DFT results

DFT-PBEsol predicts that the band of the bend of OH bonded to In and Zn (mixed with the Ga-O stretch of O bonded to Ga and Si; the lower in wavenumber of 2 such; one mode per cell) at the reacting site after the step O-H* + O-SiH2(NEt2)* → (O)2SiH2* + HNEt2 (earlier: SiH2(NEt2)2 binds at O-H and loses NEt2 as HNEt2) on amorphous InGaZnO4 surface model (OH coverage = 6.9 nm⁻²) (A_cell = 1.2 nm²) (remark: not checked against measurements; one small patch, and a learned potential made the glass; the product may have lower forms; less sure, as it couples to atoms that were held) has an infrared intensity per cell for polarization perpendicular to the surface of 18 km/mol.